[GW (G0W0 from r2SCAN)] SiHCl₃ (space group Pnma), start: r²SCAN: theoretical band gap = 9.80 eV
[HSE] Na3YZnS4 (space group R3m): theoretical band gap = 2.87 eV
[HSE] AcSn2Br7 (space group Cmc21): theoretical band gap = 3.78 eV
[HSE] CsRbInGa2 (space group I4/mmm): theoretical band gap = 0.39 eV